Computed values

(100) silicon with a 2×1 dimer reconstruction and every dimer atom singly F-terminated, etch step (*Si)2SiF2 + Cl2(g) → (*Si)SiClF2 + *SiCl (Cl2 breaking the Si-Si back bond; once the site has reacted with 1 F2), simulation box with 1.18 nm² in-plane area
functional: r2SCAN+rVV10
remark: so low a frequency is only rough
lower bound for the imaginary wavenumber at the transition state: 68 cm^-1

TMS-functionalized amorphous SiO2 with 2.1 O-TMS groups/nm² and 2.1 OH groups/nm², etch step (*O)3Si(OSi(CH3)3) + HF(g) + H2O(g) → (*O)2SiF(OSi(CH3)3) + *OH + H2O(g) (HF breaking the Si-O back bond, with H2O as the proton's relay), at the Si atom initially coordinated to four O atoms at 1.59, 1.61, 1.65 and 1.65 Å, breaking the 1.61 Å bond, 1.45 nm² supercell
functional: r2SCAN+rVV10
remark: one patch of a glass that a learned potential made; one site of one small amorphous model; the saddle covers only part of the step; so low a frequency is only rough
lower bound for the imaginary wavenumber at the transition state: 199 cm^-1

(2×1)-reconstructed Si0.5Ge0.5(100) surface with each dimer atom terminated by one fluorine atom, etch step F2(g) → F (on a further Ge and a further Si) + F (on the site's neighbour Si), with the surface's Ge-Si parted (the first reaction of F2 near the Ge-Si back bond of (*Ge)(*Si)(*SiF)GeF), at a site with one Ge that starts bonded to F at 1.75, Si at 2.40, Si at 2.47 and Ge at 2.44 Å, 1.22 nm² cell
functional: r2SCAN+rVV10
remark: one random arrangement of the alloy; the saddle may be that of another motion; so low a frequency is only rough
lower bound for the imaginary wavenumber at the transition state: 65 cm^-1